Calculated properties

Q: What does GGA-PBEsol give for a neutral H interstitial in Nb2CAs MAX phase (P63/mmc) (32-atom cell)?
A: The DOS within ~0.4 eV of EF is 0.355 states/eV per atom.